DFT results

crystal; case; theory; remark; result
gas-phase reaction Ir(Me-amd)(CO)2 + H2O → IrH(Me-amd)(OH)(CO)2; Me-amd: N,N'-dimethylacetamidinate; ωB97X-D3(BJ); -; "product O-H distance for the bond that was broken 2.60 angstrom; O–H Mayer bond order in the product (broken bond) 0.00; newly formed Ir–O bond distance in the product 2.02 angstrom; Mayer bond order of the new Ir-O bond in the product 0.75; newly formed Ir–H bond distance in the product 1.60 angstrom; Mayer bond order of the new Ir-H bond in the product 0.87"
the gas-phase oxidative addition Cu(hfac) + H2O → CuH(hfac)(OH); hfac: hexafluoroacetylacetonate; ωB97X-D3(BJ); a species has a lower, rearranged form; "product O-H distance for the bond that was broken 1.93 angstrom; O–H Mayer bond order in the product (broken bond) 0.13; newly formed Cu–O bond distance in the product 1.76 angstrom; Mayer bond order of the new Cu-O bond in the product 1.03; newly formed Cu–H bond distance in the product 1.41 angstrom; Mayer bond order of the new Cu-H bond in the product 0.77"
gas-phase abstraction Ni(Me-amd)2 + OH → Ni(CH3NC(CH3)NCH2)(Me-amd) + H2O; Me-amd: N,N'-dimethylacetamidinate; ωB97X-D3(BJ); -; "O-H bond length in the second product (bond formed by the reaction) 0.96 angstrom; Mayer bond order (MBO) of the newly formed O–H bond in the second product 1.00; q(O) (Hirshfeld, second product) -0.33 e"
reactant complex of the gas-phase oxidative addition Rh(EtCp)(CO) + H2O → RhH(EtCp)(OH)(CO); singlet state; ωB97X-D3(BJ); -; "O–H separation for the bond that undergoes scission in the reaction 0.97 angstrom; O–H Mayer BO (bond cleaved in the reaction) 0.97; Rh–O separation for the bond created by the reaction 2.23 angstrom; MBO(Rh–O) for the bond formed during the reaction 0.29; Rh–H separation for the bond created by the reaction 2.68 angstrom; MBO(Rh–H) for the bond formed during the reaction 0.00"